First-principles data

When the (010) facet of ordered In0.5Ga0.25Al0.25As [Cm] (10.5 Å slab) is calculated with GGA-PBE, the surface energy γ is 0.51 J m⁻².